Relaxed structures from a DFT study of In on Si's site near the interface of pseudomorphic Si0.75Ge0.25 on Si(001)

They can include metastable forms and reference structures, such as a clean host or a free molecule. Learned potentials proposed many of the starting structures, and made any amorphous part.

A periodic cell (Ge30InSi209, charge -1), relaxed in HSE06:
240
Lattice="12.174 0 0 0 12.174 0 0 0 32.9198" pbc="T T T"
Si 7.914 0.599 0.685
Si 11.563 1.856 0.692
Si 3.037 3.031 0.711
Si 6.678 4.288 0.688
Ge 10.343 5.476 0.713
Si 1.829 6.684 0.708
Si 5.468 7.926 0.705
Ge 9.121 9.136 0.713
Ge 0.63 10.307 0.69
Si 4.269 11.565 0.714
Ge 0.013 0.026 2.086
Si 3.66 1.215 2.078
Ge 7.31 2.444 2.081
Si 10.969 3.633 2.105
Si 2.405 4.85 2.058
Si 6.105 6.11 2.052
Si 9.752 7.31 2.119
Si 1.231 8.478 2.107
Si 4.856 9.738 2.086
Si 8.47 10.981 2.086
Ge 4.248 5.497 3.436
Si 7.91 6.711 3.432
Si 1.866 0.61 3.465
Si 5.468 1.796 3.459
Si 9.164 3.03 3.475
Si 0.602 4.277 3.458
Si 11.582 7.894 3.475
Si 3.039 9.136 3.464
Si 6.669 10.354 3.458
Ge 10.305 11.569 3.496
Si 6.088 0.003 4.836
Si 3.61 7.32 4.838
Si 7.294 8.517 4.783
Si 10.975 9.708 4.826
Si 2.468 10.974 4.821
Si 9.719 1.246 4.893
Ge 1.209 2.435 4.866
Ge 4.868 3.626 4.875
Ge 8.533 4.88 4.851
Si 0.005 6.078 4.854
Si 7.886 0.642 6.219
Si 10.384 5.464 6.249
Si 1.822 6.683 6.223
Ge 5.48 7.886 6.2
Ge 9.134 9.075 6.197
Ge 0.621 10.368 6.221
Si 4.261 11.617 6.197
Si 11.534 1.825 6.269
Si 3.027 3.051 6.282
Si 6.707 4.253 6.26
Si -0.001 0.028 7.642
Si 3.653 1.226 7.612
Si 7.303 2.44 7.615
Si 10.961 3.65 7.633
Si 2.429 4.88 7.622
Si 6.081 6.054 7.618
Si 9.722 7.246 7.617
Si 1.208 8.497 7.582
Ge 4.88 9.787 7.597
Ge 8.538 10.973 7.606
Si 1.834 0.63 8.985
Si 5.472 1.858 8.969
Si 9.129 3.028 8.986
Si 0.613 4.267 8.997
Si 4.264 5.45 8.981
Si 7.903 6.646 8.97
Ge 11.554 7.914 9.003
Ge 3.004 9.145 9.001
Si 6.711 10.356 8.998
Si 10.374 11.569 9.017
Si 8.494 4.84 10.342
Ge 6.107 0.031 10.366
Si 9.726 1.205 10.353
Si 1.254 2.454 10.35
Si 4.872 3.652 10.367
Si 0.027 6.074 10.385
Ge 3.66 7.268 10.409
Ge 7.315 8.502 10.374
Si 10.951 9.762 10.412
Si 2.373 10.989 10.373
Ge 11.586 1.782 11.726
Si 3.05 3.068 11.739
Si 6.699 4.251 11.736
Ge 10.319 5.509 11.735
Si 7.94 0.635 11.771
Si 1.809 6.672 11.794
Si 5.501 7.873 11.796
Si 9.135 9.16 11.779
Si 0.606 10.34 11.769
Ge 4.218 11.578 11.763
Si 3.616 1.262 13.125
Si 7.321 2.455 13.123
Si 2.451 4.862 13.145
Si 6.116 6.052 13.138
Si 9.703 7.342 13.147
Si 1.238 8.524 13.124
Si 8.507 10.98 13.132
Ge 10.949 3.639 13.155
Ge 4.872 9.708 13.191
Si 0.008 12.133 13.159
Si 1.842 0.591 14.489
Ge 5.477 1.826 14.524
Si 9.089 3.078 14.537
Si 0.635 4.237 14.496
Si 4.292 5.466 14.498
Si 7.907 6.706 14.528
Ge 11.559 7.951 14.522
Si 10.323 11.566 14.488
Si 3.011 9.098 14.562
Si 6.73 10.355 14.553
Ge 9.717 1.226 15.909
Ge 1.231 2.415 15.916
Si 4.872 3.676 15.92
Si 8.513 4.896 15.912
Ge 0.02 6.04 15.902
Si 3.678 7.26 15.876
Si 7.313 8.523 15.914
Si 10.924 9.807 15.895
Si 2.43 10.971 15.871
Si 6.081 12.146 15.929
Si 1.909 6.579 17.223
Si 0.564 10.489 17.182
Si 7.88 0.597 17.306
Si 11.544 1.87 17.322
Si 3.089 3.011 17.306
Si 6.694 4.273 17.279
Si 10.32 5.495 17.299
Si 5.476 7.909 17.268
Si 9.135 9.14 17.282
Si 4.253 11.525 17.275
Si -0.001 0.046 18.638
Si 3.676 1.179 18.644
Si 7.296 2.442 18.646
Si 2.446 4.82 18.645
Si 6.056 6.083 18.645
In 1.219 8.539 18.642
Si 10.932 3.687 18.663
Si 9.691 7.308 18.666
Si 4.912 9.734 18.659
Si 8.543 10.962 18.657
Si 1.838 0.605 20.006
Si 5.481 1.823 20.015
Si 9.119 3.043 20.017
Si 0.6 4.272 20.011
Si 4.242 5.48 20.016
Si 7.871 6.69 20.005
Si 6.728 10.353 20.008
Si 10.371 11.562 20.01
Si 11.444 7.875 20.096
Si 3.169 9.175 20.104
Si 9.74 1.211 21.369
Si 1.217 2.436 21.361
Si 4.866 3.655 21.372
Si 8.511 4.872 21.374
Si 12.144 6.073 21.401
Si 3.682 7.309 21.404
Si 7.3 8.521 21.381
Si 10.925 9.736 21.402
Si 2.469 10.979 21.402
Si 6.094 12.172 21.375
Si 7.916 0.606 22.737
Si 11.567 1.823 22.729
Si 3.039 3.05 22.731
Si 6.692 4.259 22.738
Si 1.821 6.704 22.726
Si 0.612 10.345 22.723
Si 10.337 5.451 22.756
Si 5.495 7.899 22.764
Si 9.11 9.144 22.761
Si 4.271 11.598 22.761
Si 3.659 1.242 24.112
Si 7.305 2.433 24.096
Si 10.947 3.632 24.11
Si 2.431 4.879 24.088
Si 6.104 6.08 24.116
Si 9.738 7.3 24.096
Si 1.216 8.525 24.093
Si 4.87 9.744 24.096
Si 8.503 10.962 24.118
Si 0 12.168 24.087
Si 1.823 0.614 25.451
Si 5.482 1.839 25.467
Si 9.126 3.029 25.468
Si 0.608 4.261 25.452
Si 4.259 5.479 25.453
Si 7.926 6.688 25.47
Si 11.564 7.912 25.452
Si 3.041 9.136 25.451
Si 6.682 10.353 25.471
Si 10.348 11.566 25.456
Si 6.076 0.005 26.825
Si 9.736 1.209 26.827
Si 1.216 2.438 26.815
Si 4.871 3.661 26.821
Si 8.526 4.86 26.826
Si -0.001 6.087 26.814
Si 3.651 7.308 26.808
Si 7.306 8.52 26.817
Si 10.956 9.738 26.813
Si 2.433 10.962 26.811
Si 7.906 0.605 28.181
Si 11.566 1.83 28.178
Si 3.045 3.046 28.174
Si 6.694 4.262 28.182
Si 10.351 5.472 28.178
Si 1.827 6.699 28.169
Si 5.477 7.91 28.168
Si 9.13 9.133 28.176
Si 0.609 10.35 28.169
Si 4.251 11.57 28.18
Si 0.005 0.001 29.53
Si 3.648 1.223 29.54
Si 7.298 2.431 29.539
Si 10.959 3.652 29.545
Si 2.436 4.875 29.53
Si 6.079 6.087 29.535
Si 9.734 7.3 29.528
Si 1.221 8.525 29.529
Si 4.87 9.736 29.524
Si 8.519 10.957 29.539
Si 1.825 0.61 30.898
Si 5.473 1.827 30.905
Si 9.124 3.04 30.895
Si 0.618 4.265 30.895
Si 4.255 5.48 30.9
Si 7.903 6.699 30.886
Si 11.564 7.908 30.877
Si 3.053 9.125 30.889
Si 6.688 10.348 30.891
Si 10.351 11.574 30.887
Si 8.493 4.867 32.238
Si 0.02 6.099 32.245
Si 7.273 8.515 32.244
Si 10.953 9.735 32.219
Si 2.475 10.96 32.239
Si 9.743 1.219 32.26
Si 1.22 2.438 32.257
Si 4.855 3.654 32.265
Si 3.648 7.305 32.267
Si 6.085 12.17 32.259

A periodic cell (Ge30InSi209, net moment 1 μB), relaxed in HSE06:
240
Lattice="12.174 0 0 0 12.174 0 0 0 32.9198" pbc="T T T"
Si 7.913 0.599 0.685
Si 11.562 1.856 0.692
Si 3.036 3.031 0.711
Si 6.677 4.288 0.688
Ge 10.342 5.475 0.713
Si 1.828 6.684 0.708
Si 5.466 7.926 0.705
Ge 9.119 9.136 0.713
Ge 0.628 10.307 0.69
Si 4.268 11.564 0.715
Ge 0.013 0.027 2.086
Si 3.659 1.216 2.078
Ge 7.31 2.446 2.08
Si 10.968 3.635 2.104
Si 2.405 4.851 2.058
Si 6.105 6.112 2.052
Si 9.751 7.312 2.119
Si 1.231 8.479 2.107
Si 4.856 9.739 2.086
Si 8.47 10.981 2.086
Ge 4.248 5.5 3.435
Si 7.911 6.715 3.433
Si 1.865 0.613 3.464
Si 5.469 1.799 3.459
Si 9.164 3.033 3.475
Si 0.602 4.28 3.457
Si 11.582 7.897 3.474
Si 3.039 9.139 3.463
Si 6.669 10.358 3.458
Ge 10.305 11.572 3.495
Si 6.089 0.008 4.836
Ge 8.534 4.885 4.85
Si 3.61 7.324 4.837
Si 7.296 8.523 4.784
Si 10.975 9.713 4.825
Si 2.468 10.979 4.821
Si 9.72 1.25 4.892
Ge 1.209 2.439 4.864
Ge 4.869 3.63 4.874
Si 0.006 6.083 4.853
Si 7.887 0.648 6.219
Si 10.385 5.471 6.248
Si 1.823 6.69 6.221
Ge 5.481 7.892 6.199
Ge 9.137 9.084 6.198
Ge 0.622 10.375 6.22
Si 4.262 11.624 6.196
Si 11.535 1.831 6.267
Si 3.028 3.057 6.28
Si 6.709 4.259 6.258
Si 0.001 0.037 7.641
Si 3.654 1.234 7.612
Si 7.305 2.448 7.615
Si 10.963 3.658 7.631
Si 2.43 4.887 7.619
Si 6.083 6.061 7.617
Si 9.724 7.253 7.615
Si 1.21 8.505 7.58
Ge 4.883 9.795 7.595
Ge 8.542 10.984 7.608
Si 1.836 0.639 8.984
Si 5.473 1.867 8.967
Si 9.132 3.037 8.985
Si 0.616 4.276 8.994
Si 4.266 5.458 8.977
Si 7.906 6.654 8.968
Ge 11.556 7.924 9
Ge 3.007 9.154 8.998
Si 6.714 10.364 8.996
Si 10.379 11.582 9.02
Si 1.257 2.466 10.35
Si 8.496 4.849 10.341
Ge 6.109 0.042 10.363
Si 9.73 1.222 10.359
Si 4.875 3.664 10.366
Si 0.031 6.084 10.381
Ge 3.663 7.277 10.405
Ge 7.318 8.511 10.37
Si 10.953 9.772 10.409
Si 2.375 10.999 10.371
Ge 11.595 1.801 11.733
Si 3.054 3.078 11.738
Si 6.703 4.26 11.735
Ge 10.325 5.519 11.731
Si 7.942 0.644 11.769
Si 1.813 6.683 11.789
Si 5.505 7.881 11.791
Si 9.138 9.17 11.776
Si 0.607 10.353 11.765
Ge 4.222 11.588 11.758
Si 3.62 1.274 13.123
Si 7.326 2.466 13.121
Si 2.456 4.878 13.145
Si 6.122 6.063 13.136
Si 9.704 7.35 13.141
Si 1.242 8.535 13.119
Si 8.507 10.99 13.127
Ge 10.955 3.665 13.169
Ge 4.877 9.718 13.184
Si 0.008 12.146 13.158
Si 1.845 0.603 14.483
Ge 5.482 1.832 14.521
Si 9.093 3.086 14.538
Si 0.655 4.257 14.512
Si 4.302 5.468 14.494
Si 7.916 6.711 14.526
Ge 11.562 7.966 14.514
Si 6.733 10.362 14.549
Si 10.322 11.578 14.482
Si 3.016 9.11 14.553
Ge 9.715 1.232 15.907
Ge 1.232 2.425 15.922
Si 4.879 3.683 15.921
Si 8.516 4.902 15.912
Ge 0.013 6.08 15.927
Si 3.696 7.278 15.868
Si 7.322 8.53 15.905
Si 10.915 9.817 15.887
Si 2.435 10.984 15.863
Si 6.083 12.152 15.925
Si 1.955 6.56 17.221
Si 0.567 10.493 17.165
Si 7.881 0.598 17.304
Si 11.543 1.867 17.319
Si 3.097 3.013 17.302
Si 6.702 4.273 17.281
Si 10.321 5.493 17.31
Si 5.497 7.907 17.264
Si 9.138 9.141 17.282
Si 4.253 11.534 17.268
Si 12.165 0.042 18.638
Si 3.677 1.182 18.647
Si 7.297 2.44 18.648
Si 6.062 6.081 18.646
In 1.185 8.55 18.639
Si 4.916 9.734 18.641
Si 10.932 3.68 18.668
Si 2.451 4.816 18.667
Si 9.686 7.309 18.668
Si 8.537 10.96 18.653
Si 1.834 0.598 19.999
Si 5.484 1.816 20.016
Si 9.118 3.036 20.02
Si 0.597 4.261 20.017
Si 4.26 5.464 20.024
Si 7.873 6.684 20.013
Si 6.727 10.345 20.011
Si 10.364 11.554 20.01
Si 11.44 7.861 20.109
Si 3.201 9.14 20.098
Si 9.736 1.203 21.371
Si 1.214 2.425 21.366
Si 4.871 3.64 21.381
Si 8.511 4.864 21.379
Si 12.141 6.06 21.412
Si 3.679 7.282 21.413
Si 7.294 8.513 21.384
Si 10.913 9.732 21.406
Si 2.441 10.955 21.379
Si 6.089 12.163 21.373
Si 7.912 0.595 22.739
Si 11.563 1.812 22.731
Si 3.037 3.038 22.732
Si 6.694 4.249 22.744
Si 1.817 6.691 22.735
Si 0.604 10.33 22.726
Si 4.264 11.57 22.745
Si 10.333 5.441 22.764
Si 5.496 7.89 22.77
Si 9.103 9.133 22.767
Si 3.648 1.22 24.102
Si 7.303 2.421 24.099
Si 10.944 3.622 24.114
Si 2.429 4.865 24.093
Si 6.1 6.068 24.12
Si 9.733 7.291 24.101
Si 1.212 8.514 24.097
Si 4.861 9.733 24.098
Si 8.498 10.953 24.12
Si 12.17 12.159 24.088
Si 1.819 0.603 25.452
Si 5.475 1.821 25.46
Si 9.123 3.019 25.471
Si 0.604 4.252 25.455
Si 4.256 5.469 25.456
Si 7.922 6.68 25.474
Si 11.56 7.904 25.457
Si 3.037 9.126 25.456
Si 6.677 10.344 25.473
Si 10.344 11.556 25.458
Si 9.734 1.2 26.829
Si 1.214 2.429 26.816
Si 4.866 3.647 26.817
Si 8.522 4.851 26.827
Si 12.17 6.078 26.816
Si 3.648 7.299 26.811
Si 7.3 8.512 26.819
Si 10.952 9.73 26.816
Si 2.429 10.954 26.814
Si 6.071 12.17 26.826
Si 7.902 0.598 28.181
Si 11.564 1.823 28.179
Si 3.042 3.038 28.175
Si 6.689 4.251 28.18
Si 10.347 5.465 28.179
Si 1.824 6.692 28.171
Si 5.473 7.903 28.171
Si 9.126 9.127 28.177
Si 0.606 10.344 28.172
Si 4.248 11.563 28.182
Si 3.646 1.218 29.542
Si 7.295 2.425 29.54
Si 10.956 3.647 29.545
Si 2.434 4.868 29.53
Si 6.075 6.079 29.533
Si 9.731 7.295 29.529
Si 1.218 8.52 29.531
Si 4.868 9.73 29.526
Si 8.516 10.951 29.54
Si 0.002 12.17 29.532
Si 1.823 0.607 30.899
Si 5.47 1.823 30.906
Si 9.122 3.036 30.895
Si 0.616 4.261 30.895
Si 4.253 5.476 30.901
Si 7.899 6.693 30.885
Si 11.561 7.905 30.878
Si 3.05 9.121 30.89
Si 6.686 10.344 30.892
Si 10.349 11.571 30.888
Si 8.492 4.865 32.237
Si 0.018 6.096 32.245
Si 7.271 8.512 32.243
Si 10.951 9.733 32.219
Si 2.473 10.958 32.24
Si 9.741 1.216 32.26
Si 1.218 2.436 32.257
Si 4.854 3.652 32.265
Si 3.647 7.302 32.267
Si 6.084 12.168 32.26

A periodic cell (Ge30InSi209, charge +1), relaxed in HSE06:
240
Lattice="12.174 0 0 0 12.174 0 0 0 32.9198" pbc="T T T"
Si 7.913 0.6 0.685
Si 11.561 1.857 0.692
Si 3.036 3.032 0.711
Si 6.677 4.29 0.688
Ge 10.341 5.476 0.712
Si 1.827 6.684 0.707
Si 5.466 7.927 0.705
Ge 9.118 9.136 0.711
Ge 0.628 10.308 0.689
Si 4.268 11.565 0.714
Ge 0.011 0.029 2.084
Si 3.658 1.218 2.077
Ge 7.309 2.448 2.08
Si 10.967 3.637 2.103
Si 2.403 4.853 2.057
Si 6.104 6.114 2.053
Si 9.75 7.314 2.118
Si 1.229 8.481 2.106
Si 4.854 9.741 2.085
Si 8.468 10.983 2.084
Ge 4.248 5.503 3.435
Si 7.911 6.718 3.433
Si 1.865 0.616 3.463
Si 5.469 1.802 3.458
Si 9.164 3.035 3.474
Si 0.602 4.283 3.456
Si 11.582 7.9 3.473
Si 3.039 9.142 3.462
Si 6.668 10.361 3.457
Ge 10.305 11.575 3.493
Si 6.088 0.012 4.836
Ge 8.533 4.888 4.849
Si 3.609 7.329 4.836
Si 7.295 8.529 4.785
Si 10.974 9.717 4.824
Si 2.467 10.983 4.819
Si 9.72 1.254 4.891
Ge 1.208 2.443 4.862
Ge 4.868 3.634 4.872
Si 0.005 6.087 4.853
Si 7.888 0.653 6.218
Si 10.386 5.475 6.246
Si 1.823 6.694 6.221
Ge 5.481 7.895 6.197
Ge 9.138 9.09 6.199
Ge 0.622 10.379 6.218
Si 4.262 11.628 6.195
Si 11.536 1.835 6.265
Si 3.029 3.061 6.278
Si 6.71 4.263 6.257
Si 0 0.043 7.64
Si 3.654 1.24 7.611
Si 7.305 2.454 7.614
Si 10.962 3.663 7.63
Si 2.429 4.892 7.617
Si 6.082 6.067 7.616
Si 9.723 7.259 7.614
Si 1.209 8.512 7.579
Ge 4.882 9.8 7.593
Ge 8.542 10.992 7.61
Si 1.837 0.643 8.983
Si 5.475 1.871 8.966
Si 9.134 3.042 8.984
Si 0.617 4.281 8.992
Si 4.267 5.461 8.975
Si 7.908 6.658 8.967
Ge 11.557 7.928 8.999
Ge 3.01 9.158 8.997
Si 6.715 10.368 8.994
Si 10.383 11.589 9.022
Si 1.257 2.473 10.35
Si 8.496 4.855 10.341
Ge 6.109 0.048 10.361
Si 9.731 1.232 10.362
Si 4.875 3.67 10.366
Si 0.032 6.09 10.379
Ge 3.663 7.283 10.403
Ge 7.318 8.516 10.369
Si 10.952 9.777 10.409
Si 2.374 11.005 10.371
Ge 11.601 1.808 11.735
Si 3.057 3.082 11.736
Si 6.705 4.263 11.734
Ge 10.329 5.523 11.73
Si 7.943 0.647 11.768
Si 1.815 6.687 11.787
Si 5.508 7.883 11.788
Si 9.139 9.174 11.774
Si 0.609 10.357 11.763
Ge 4.225 11.59 11.756
Si 3.621 1.28 13.124
Si 7.326 2.47 13.121
Si 2.458 4.885 13.146
Si 6.125 6.069 13.136
Si 9.703 7.355 13.14
Si 1.243 8.541 13.118
Si 8.505 10.994 13.127
Ge 10.956 3.678 13.176
Ge 4.877 9.722 13.182
Si 0.008 12.152 13.16
Si 1.848 0.606 14.481
Ge 5.486 1.832 14.52
Si 9.096 3.087 14.539
Si 0.665 4.261 14.518
Si 4.307 5.467 14.493
Si 7.92 6.712 14.526
Ge 11.565 7.968 14.51
Si 3.019 9.113 14.55
Si 6.735 10.362 14.547
Si 10.322 11.579 14.48
Ge 9.714 1.234 15.908
Ge 1.232 2.429 15.927
Si 4.881 3.686 15.923
Si 8.517 4.905 15.913
Ge 0.01 6.095 15.938
Si 3.7 7.283 15.867
Si 7.325 8.532 15.904
Si 10.911 9.819 15.886
Si 2.437 10.988 15.863
Si 6.083 12.154 15.925
Si 1.97 6.552 17.22
Si 0.571 10.489 17.16
Si 7.882 0.596 17.304
Si 11.544 1.862 17.318
Si 3.102 3.011 17.301
Si 6.707 4.271 17.282
Si 10.323 5.489 17.315
Si 5.504 7.905 17.263
Si 9.141 9.139 17.283
Si 4.255 11.535 17.267
Si 12.163 0.038 18.64
Si 7.298 2.438 18.649
Si 6.063 6.08 18.647
In 1.178 8.549 18.638
Si 4.916 9.733 18.639
Si 3.678 1.183 18.65
Si 10.932 3.676 18.671
Si 2.452 4.814 18.674
Si 9.684 7.309 18.671
Si 8.535 10.959 18.653
Si 1.835 0.594 19.997
Si 5.487 1.812 20.017
Si 9.119 3.031 20.022
Si 0.597 4.255 20.019
Si 4.267 5.456 20.027
Si 7.875 6.679 20.016
Si 6.73 10.341 20.014
Si 10.364 11.549 20.011
Si 11.443 7.853 20.112
Si 3.211 9.127 20.096
Si 9.734 1.199 21.373
Si 1.213 2.42 21.368
Si 4.873 3.633 21.385
Si 8.511 4.86 21.381
Si 12.141 6.053 21.416
Si 3.677 7.274 21.415
Si 7.291 8.509 21.385
Si 10.91 9.728 21.408
Si 2.43 10.945 21.372
Si 6.087 12.158 21.373
Si 7.912 0.589 22.74
Si 11.562 1.806 22.732
Si 3.037 3.032 22.733
Si 6.696 4.243 22.746
Si 1.817 6.684 22.739
Si 0.602 10.322 22.728
Si 4.263 11.557 22.739
Si 10.333 5.435 22.766
Si 5.499 7.886 22.773
Si 9.103 9.127 22.769
Si 3.642 1.211 24.097
Si 7.301 2.415 24.1
Si 10.943 3.617 24.116
Si 2.428 4.859 24.096
Si 6.099 6.062 24.121
Si 9.732 7.287 24.103
Si 1.21 8.509 24.099
Si 4.857 9.727 24.099
Si 8.495 10.948 24.12
Si 12.167 12.154 24.089
Si 1.818 0.596 25.453
Si 5.474 1.812 25.456
Si 9.123 3.014 25.472
Si 0.604 4.247 25.456
Si 4.256 5.465 25.458
Si 7.922 6.677 25.475
Si 11.56 7.899 25.459
Si 3.035 9.121 25.458
Si 6.677 10.339 25.474
Si 10.343 11.55 25.459
Si 9.732 1.196 26.829
Si 1.212 2.425 26.816
Si 4.862 3.64 26.815
Si 8.521 4.847 26.827
Si 12.169 6.074 26.817
Si 3.646 7.295 26.812
Si 7.298 8.508 26.82
Si 10.95 9.727 26.817
Si 2.426 10.949 26.815
Si 6.068 12.166 26.826
Si 7.902 0.594 28.181
Si 11.563 1.819 28.179
Si 3.041 3.034 28.175
Si 6.688 4.246 28.177
Si 10.347 5.463 28.18
Si 1.823 6.689 28.172
Si 5.472 7.9 28.172
Si 9.125 9.124 28.178
Si 0.605 10.341 28.174
Si 4.246 11.559 28.183
Si 3.644 1.215 29.542
Si 7.293 2.423 29.539
Si 10.955 3.644 29.545
Si 2.433 4.866 29.53
Si 6.073 6.075 29.531
Si 9.729 7.293 29.529
Si 1.217 8.517 29.531
Si 4.866 9.728 29.527
Si 8.514 10.949 29.54
Si 0.001 12.168 29.533
Si 1.823 0.606 30.9
Si 5.47 1.822 30.906
Si 9.121 3.035 30.895
Si 0.615 4.26 30.894
Si 4.252 5.475 30.9
Si 7.898 6.691 30.884
Si 11.561 7.904 30.878
Si 3.05 9.12 30.891
Si 6.685 10.343 30.892
Si 10.348 11.57 30.887
Si 8.49 4.864 32.237
Si 0.017 6.096 32.244
Si 7.269 8.511 32.242
Si 10.95 9.733 32.218
Si 2.471 10.957 32.24
Si 9.74 1.216 32.26
Si 1.217 2.436 32.257
Si 4.853 3.652 32.265
Si 3.646 7.301 32.266
Si 6.082 12.168 32.26
